Simulation summary

We ran r2SCAN+U+rVV10 on rhombohedral KTl₂CrBr₆ in R3̄ and found that its hull distance is 33 meV per atom, its density is 5.07 g/cm³ and its formation energy E_f calculated with spin–orbit coupling (SOC) is -1.113 eV/atom.
We ran r2SCAN+rVV10 on monoclinic Ba₂Sb₃ in P2₁/c and found that its hull distance is 0.0 meV per atom, its energy of cohesion is 3.62 eV/atom, its density is 5.68 g/cm³ and its formation energy E_f calculated with spin–orbit coupling (SOC) is -1.060 eV/atom.